DFT results

Within r2SCAN, VFe4Ga in C2/m is found to have a nearest-neighbour spacing d(Fe–Fe) of 2.46 angstrom, a V–Fe nearest-neighbor distance of 2.50 angstrom and a Fe–Ga nearest-neighbor distance of 2.55 angstrom.